Formula & Space group & Case & Functional & Remark & E_form [eV] \\
\hline
CoBiAsO₅ & P1̄, triclinic & neutral V_O center (site 1 of 5), 32-atom host supercell, chemical potentials taken from the elemental phases & HSE06 & doubtful: it includes the strain energy of another functional's geometry & 2.58 \\